DFT results

ordered Hg0.75Zn0.25S (space group I-42m), temperature: 300 by DFT-r2SCAN -> maximum directional lattice thermal conductivity at 300 K from the Boltzmann transport equation with r2SCAN 0.62 W m-1 K-1, κ_L (avg., isotopically pure, 300 K, r2SCAN-BTE) 0.60 W m-1 K-1, four-phonon contribution to the total scattering rate of heat-carrying phonons at 300 K (BTE, r2SCAN) 37.7 %, r2SCAN BTE mean free path Λ_50 at 50% thermal conductivity accumulation at 300 K 13.5 nm, a-axis lattice thermal conductivity at 300 K (r2SCAN, phonon BTE) 0.62 W m-1 K-1, b-axis lattice thermal conductivity at 300 K from the Boltzmann transport equation with r2SCAN 0.62 W m-1 K-1
MgZr(BO3)2(01-12) slab (space group R-3) by DFT-r2SCAN -> ionization potential (IP) 8.04 eV
BaEuF4 (space group P21/m) by DFT-r2SCAN (remark: the magnetic order is undecided) -> net magnetization 1.17 μ_B/atom
molybdenum diselenide(0001) slab (space group P-6m2) by r²SCAN+rVV10 -> ionization potential (IP) 5.57 eV
Mg15Al2N2 (space group P3m1) by DFT-r2SCAN -> E_f -0.30 eV/atom
ThTl3 (space group Pm-3m) by anisotropic Eliashberg theory in PBEsol -> T_c obtained by solving the anisotropic Eliashberg equations 0.2 K; vs observed: superconducting temperature 0.87 K
Ti3Ru2OsP3 (space group Cm) by r²SCAN+rVV10 (remark: the magnetic order is undecided) -> net magnetization 0.00 μ_B/atom
Sn2Sb (space group P-3m1) by r²SCAN+rVV10 -> cell volume per atom 28.6 A^3/atom
Ir2B3 (space group P63/mmc), wavelength: 633, thickness: 10 by DFT-r2SCAN -> b* value 2, C* value in CIELAB colour space 3, solar-weighted absorptance of a planar surface 42 %, daylight transmittance at a film thickness of 10 nm 28 %, hyperbolic bandwidth 0.00 eV, polarization-dependent reflectance difference (633 nm) 24 points
ordered Sn0.5Ge0.5 (space group R-3m) by DFT-r2SCAN -> density 5.50 g/cm^3, decomposition energy ΔE_d (compound minus competing phases) 26 meV/atom, DOS at the Fermi level 0.01 per eV per atom
Ba5Sb3 (space group P63/mcm) by r²SCAN+rVV10 -> density 5.14 g/cm^3, decomposition energy ΔE_d (compound minus competing phases) -38 meV/atom, cohesive energy 3.69 eV/atom; vs observed: density 5.25 g/cm³ (Mn5Si3 type, X-ray diffraction)
Cs2Sn2Te5 (space group C2/c) by r²SCAN+rVV10 -> E_f -0.63 eV/atom